Calculated properties

Mg(H2PO4)2·2H2O (P2_1/c) / r2SCAN+rVV10 / electron occupation of the 1s subshell per hydrogen atom: 0.4 / VBM-referenced center of mass of the occupied H 1s partial DOS: -6.85 eV / electron occupation of the 3p subshell per phosphorus atom: 1.1 / VBM-referenced center of mass of the occupied P 3p partial DOS: -5.11 eV / electron occupation of the 2p subshell per oxygen atom: 5.1 / VBM-referenced center of mass of the occupied O 2p partial DOS: -2.98 eV
Zn2MnN3 (Cmc21) / r²SCAN / electron occupation of the 3d subshell per zinc atom: 9.9 / VBM-referenced center of mass of the occupied Zn 3d partial DOS: -6.50 eV / electron occupation of the 3d subshell per manganese atom: 5.1 / VBM-referenced center of mass of the occupied Mn 3d partial DOS: -4.08 eV / electron occupation of the 2p subshell per nitrogen atom: 4.5 / VBM-referenced center of mass of the occupied N 2p partial DOS: -4.03 eV
KCr5O8 (C2/m) / r2SCAN+U / electron occupation of the 3p subshell per potassium atom: 6.0 / VBM-referenced center of mass of the occupied K 3p partial DOS: -12.83 eV / electron occupation of the 3d subshell per chromium atom: 4.1 / VBM-referenced center of mass of the occupied Cr 3d partial DOS: -2.46 eV / electron occupation of the 2p subshell per oxygen atom: 5.0 / VBM-referenced center of mass of the occupied O 2p partial DOS: -3.79 eV
Mg2Rh5Si2As (P4/mbm) / r²SCAN / electron occupation of the 4d subshell per rhodium atom: 8.5 / centre of gravity of the occupied Rh 4d states with respect to the Fermi energy: -3.03 eV / electron occupation of the 3p subshell per silicon atom: 2.8 / centre of gravity of the occupied Si 3p states with respect to the Fermi energy: -4.91 eV / electron occupation of the 4s subshell per arsenic atom: 1.6 / centre of gravity of the occupied As 4s states with respect to the Fermi energy: -12.11 eV
FeIr6Zn (P4/mmm) / r²SCAN / electron occupation of the 3d subshell per iron atom: 6.5 / centre of gravity of the occupied Fe 3d states with respect to the Fermi energy: -3.55 eV / electron occupation of the 5d subshell per iridium atom: 8.0 / centre of gravity of the occupied Ir 5d states with respect to the Fermi energy: -3.32 eV / electron occupation of the 3d subshell per zinc atom: 10 / centre of gravity of the occupied Zn 3d states with respect to the Fermi energy: -7.25 eV
SrMg4Ga2 (Cmmm) / r²SCAN / electron occupation of the 4s subshell per gallium atom: 1.5 / centre of gravity of the occupied Ga 4s states with respect to the Fermi energy: -6.16 eV / electron occupation of the 4p subshell per gallium atom: 3.3 / centre of gravity of the occupied Ga 4p states with respect to the Fermi energy: -1.89 eV
Sc11Rh4In9 (Cmmm) / r²SCAN / electron occupation of the 5p subshell per indium atom: 2.5 / centre of gravity of the occupied In 5p states with respect to the Fermi energy: -2.49 eV
RbSrMoF6 (Imma) / r2SCAN+U / electron occupation of the 4p subshell per rubidium atom: 6.0 / VBM-referenced center of mass of the occupied Rb 4p partial DOS: -9.41 eV / electron occupation of the 4d subshell per molybdenum atom: 3.9 / VBM-referenced center of mass of the occupied Mo 4d partial DOS: -2.68 eV / electron occupation of the 2p subshell per fluorine atom: 5.7 / VBM-referenced center of mass of the occupied F 2p partial DOS: -4.06 eV
BaLaMnH6 (F-43m) / r²SCAN / electron occupation of the 5p subshell per barium atom: 5.9 / VBM-referenced center of mass of the occupied Ba 5p partial DOS: -13.09 eV / electron occupation of the 5d subshell per lanthanum atom: 1.8 / VBM-referenced center of mass of the occupied La 5d partial DOS: -3.50 eV / electron occupation of the 4f subshell per lanthanum atom: 0.2 / VBM-referenced center of mass of the occupied La 4f partial DOS: -2.21 eV
NaAlNb(PO4)3 (R3c) / r²SCAN / electron occupation of the 3p subshell per aluminum atom: 0.8 / VBM-referenced center of mass of the occupied Al 3p partial DOS: -5.67 eV / electron occupation of the 4d subshell per niobium atom: 2.5 / VBM-referenced center of mass of the occupied Nb 4d partial DOS: -5.00 eV / electron occupation of the 3p subshell per phosphorus atom: 1.1 / VBM-referenced center of mass of the occupied P 3p partial DOS: -5.42 eV
orthorhombic palladium monogermanide / r²SCAN / electron occupation of the 4d subshell per palladium atom: 9.2 / centre of gravity of the occupied Pd 4d states with respect to the Fermi energy: -4.02 eV / electron occupation of the 4s subshell per germanium atom: 1.5 / centre of gravity of the occupied Ge 4s states with respect to the Fermi energy: -8.95 eV / electron occupation of the 4p subshell per germanium atom: 2.6 / centre of gravity of the occupied Ge 4p states with respect to the Fermi energy: -3.96 eV
Ba2SmInS5 (Cmc2_1) / r2SCAN+rVV10 / electron occupation of the 3p subshell per sulfur atom: 5.0 / VBM-referenced center of mass of the occupied S 3p partial DOS: -1.44 eV
Zr4Nb2C3As3 (C2/c) / r²SCAN / electron occupation of the 4d subshell per zirconium atom: 2.9 / electron occupation of the 4d subshell per niobium atom: 4.0 / electron occupation of the 2p subshell per carbon atom: 3.3 / centre of gravity of the occupied C 2p states with respect to the Fermi energy: -3.40 eV / electron occupation of the 4s subshell per arsenic atom: 1.5 / centre of gravity of the occupied As 4s states with respect to the Fermi energy: -11.05 eV
Na2BaCrO4 (I-42m) / r2SCAN+U / electron occupation of the 5p subshell per barium atom: 5.9 / VBM-referenced center of mass of the occupied Ba 5p partial DOS: -12.66 eV / electron occupation of the 3d subshell per chromium atom: 4.0 / VBM-referenced center of mass of the occupied Cr 3d partial DOS: -3.58 eV / electron occupation of the 2p subshell per oxygen atom: 5.1 / VBM-referenced center of mass of the occupied O 2p partial DOS: -3.43 eV
Zr3PdPt2In2Al (Amm2) / r²SCAN / electron occupation of the 5s subshell per indium atom: 1.1 / centre of gravity of the occupied In 5s states with respect to the Fermi energy: -6.51 eV / electron occupation of the 5p subshell per indium atom: 2.4 / centre of gravity of the occupied In 5p states with respect to the Fermi energy: -3.11 eV / electron occupation of the 3p subshell per aluminum atom: 2.3 / centre of gravity of the occupied Al 3p states with respect to the Fermi energy: -3.36 eV
SrPdZn2Sn (Imm2) / r²SCAN / electron occupation of the 4d subshell per palladium atom: 9.6 / centre of gravity of the occupied Pd 4d states with respect to the Fermi energy: -2.98 eV / electron occupation of the 3d subshell per zinc atom: 10 / centre of gravity of the occupied Zn 3d states with respect to the Fermi energy: -7.44 eV / electron occupation of the 5s subshell per tin atom: 1.7 / centre of gravity of the occupied Sn 5s states with respect to the Fermi energy: -7.55 eV